DFT results

formula & system & theory & remark & energy of the most strongly bound state found (relative to the separated reactants) [eV] \\
\hline
fluorine-terminated m-HfO$_{2}$($\bar{1}$11) with a F surface density of 18.3 nm⁻² & ligand transfer F* + TiCl4 → Cl* + TiFCl3, which hands Cl to a top Hf atom (originally bonded to 5 F and 3 O), 1.31 nm² slab cell & HSE06-D3(BJ)//r2SCAN+rVV10 & not checked against measurements; the starting site has a lower form; the surface is metastable, as it has a lower form & -1.36 \\
α-AlF$_{3}$(01$\bar{1}$2) at its fivefold-coordinated site & ligand transfer F* + SiCl3(CH3) → Cl* + SiFCl2(CH3), which hands Cl to a top Al atom (originally bonded to 5 F), 1.92 nm² slab cell & r2SCAN+rVV10 & not checked against measurements & -1.56 \\